First-principles data

When the (10-10) trigonal Ni1 Sn4 surface in P3₁21 (ISPIN = 1) is calculated with r2SCAN, the surface energy is 0.43 J/m².
We ran r2SCAN on TaNi2Te2 in Pnma and found that its energy of formation is -0.39 eV per atom.
We ran r2SCAN on orthorhombic Co1 Ge2 Y1 in Cmcm and found that its shear modulus is 45 GPa and its Young's modulus is 119 GPa.
When the (110) surface of La3CBi in Cmmm is calculated with r2SCAN, the work function is 2.91 eV.